SnPtS2Se2 (Cm) | r2SCAN+D3(BJ) | volume 22.6 Å³/atom